Simulation summary

Task: estimate the HSE06@PBE result for the (0001) face of rhombohedral In2O3 (7.4 Å film).
Answer: ionisation energy 7.63 eV
Experimentally, In2O3 (Ia-3) has an ionisation energy of 8.15 eV.

Task: estimate the PET-MAD-S 1.6 (machine-learned potential) result for Sb2GaAl2As5 (Cm).
Answer: formation enthalpy -0.16 eV/atom

Q: What does MACE-MPA-0 (machine-learned potential) give for HfO8SiTiZr (I-4m2)?
A: The elastic-constant Debye temperature T_D is 517.5 K.

Task: estimate the GGA-PBE result for the niobium molybdenum nitride NbMoN2 (P3m1).
Answer: compression modulus 327 GPa

Q: What does GGA-PBEsol give for the (100) face of GeNi2Si (Pmn2_1) (5.1 Å film)?
A: The E_surf is 1.87 J/m^2.

Task: estimate the LDA result for a sheet of Fe2AsCl (P4mm) (1 layer).
Answer: magnetic moment per atom 1.20 μ_B/atom

Q: What does PET-OMat-S (machine-learned potential) give for the (11-20) face of intermetallic CoFe (P-6m2) (3.6 Å film)?
A: The E_surf is 2.42 J/m^2.

Task: estimate the rev-vdW-DF2 result for neutral antisite antimony on the selenium sublattice (site 2 of 4) in Bi3S2Sb3Se4 (P3m1) (36-atom cell, from the pure elements).
Answer: energy of formation 1.11 eV

Q: What does PET-OMat-S+D3(BJ) (machine-learned potential) give for a neutral S vacancy in KAuS (Cmcm) (24-atom cell, from the pure elements)?
A: The energy of formation is 2.53 eV.

Q: What does MACE-MPA-0 (machine-learned potential) give for intermetallic Tc3Ni (Pm-3m)?
A: The V/N is 13.5 A^3/atom.

Q: What does PW91 give for a (111) film of Fe (about 8 Å thick, with Ni for the outermost Fe)?
A: The mean density of states in a window of roughly ±0.2 eV centred on E_F is 1.007 states/eV per atom, the spin polarization around the Fermi energy is -34.42 % and the maximum site-projected spin moment is 2.717 Bohr magnetons.

Task: estimate the r²SCAN result for Bi substituting for Hf (site 1 of 2) in Hf3SnO8 (Immm) (1 in 6) (remark: doubtful).
Answer: substitution energy E_sub 9.19 eV

Task: estimate the GGA-PBE result for the (110) face of intermetallic LiCa2Mg (Fm-3m) (11.2 Å film) (remark: doubtful).
Answer: mean density of states in a window of roughly ±0.2 eV centred on E_F 0.974 states/eV per atom

Q: What does HSE06+D3(BJ) give for the (110) face of beta-CSi (6.2 Å film, hydrogen-capped)?
A: The calculated band gap is 3.44 eV.
In experiments on bulk CSi (3C, zincblende, F-43m), the band gap is 2.4 eV (298 K).

Q: What does AM05 give for the (001) surface of open-framework Si (Si24) (Cmcm) (19.1 Å film, hydrogen-capped)?
A: The ionisation energy is 4.27 eV.

Task: estimate the SevenNet-l3i5 (machine-learned potential) result for the (11-20) face of 9R-SZn (5.6 Å film).
Answer: E_surf 0.43 J/m^2

Q: What does LDA give for the (11-20) face of Mg3SSe2 (P3m1) (8.3 Å film) (remark: doubtful: it includes the strain energy of another functional's geometry)?
A: The E_surf is 0.62 J/m^2.

Q: What does revPBE give for a neutral Te-on-Ge antisite in Sn2GeSTe2 (P3m1) (24-atom cell, from the pure elements) (remark: doubtful: it includes the strain energy of another functional's geometry)?
A: The energy of formation is 1.56 eV.

Task: estimate the PBE+U result for a (100) film of ZrTiO4 (about 8 Å thick).
Answer: E_vac − E_CBM 3.47 eV

Task: estimate the GGA-PBE result for a sheet of hafnium tantalum selenide HfTaSe4.
Answer: mean density of states in a window of roughly ±0.4 eV centred on E_F 0.373 states/eV per atom

Q: What does r²SCAN+D4 give for the (110) surface of CdO (F-43m) (10.9 Å film)?
A: The ionisation energy is 5.87 eV.

Task: estimate the PW91 result for a sheet of SeSnTe.
Answer: mean density of states in a window of roughly ±0.4 eV centred on E_F 0.349 states/eV per atom

Task: estimate the SevenNet-l3i5+D3(BJ) (machine-learned potential) result for substitutional gallium on the zinc site (site 2 of 2) in magnesium zinc oxide MgZn3O4 (I-42m) (1 in 12).
Answer: substitution energy E_sub -0.46 eV

Task: estimate the GGA-PBE result for the (11-20) surface of MgZn2S2Se (P3m1) (5.9 Å film).
Answer: E_surf 0.39 J/m^2

Task: estimate the GGA-PBE result for the (110) surface of beta-cristobalite SiO2 (I-42d) (8.8 Å film).
Answer: ionisation energy 8.16 eV
In the lab, SiO2 (amorphous) shows an ionisation energy of 9.4 eV.

Q: What does GGA-PBE give for a neutral missing barium atom in barium titanium tin oxide Ba2TiSnO6 (Fm-3m) (30-atom cell) (remark: doubtful: the moment doesn't fit the electron count, so bands are partly filled on this k-mesh)?
A: The calculated max. energy gap near E_F is 2.853 eV and the calculated HOMO-LUMO gap is 0.000 eV.

Q: What does GGA-PBE give for cubic CZr?
A: The mass per unit volume is 6.561 g cm⁻³, the mean NN distance is 2.355 Å and the mean separation ⟨d⟩ between carbon and its 6 closest neighbors is 2.355 Å.
In experiments on CZr (Fm-3m), the density is 6.63 g/cm³ (298 K).

Task: estimate the PW91 result for a neutral missing oxygen atom (site 3 of 6) in hafnium zirconium oxide Hf3ZrO8 (Amm2) (24-atom cell, from the pure elements) (remark: doubtful: it includes the strain energy of another functional's geometry).
Answer: energy of formation 6.04 eV

Q: What does PET-MAD-S 1.6 (machine-learned potential) give for the (010) face of niobium vanadium phosphide NbVP2 (Imm2) (8.2 Å film)?
A: The E_surf is 2.82 J/m^2.

Q: What does MACE-MPA-0+D3(BJ) (machine-learned potential) give for InSbSe3 (C2/m)?
A: The V/N is 25.5 A^3/atom.

Q: What does GGA-PBE give for GeSiW (I4mm)?
A: The mean density of states in a window of roughly ±0.4 eV centred on E_F is 0.201 states/eV per atom.

Task: estimate the LDA result for intermetallic Fe3CoPdNi (Amm2).
Answer: magnetic moment per atom 1.71 μ_B/atom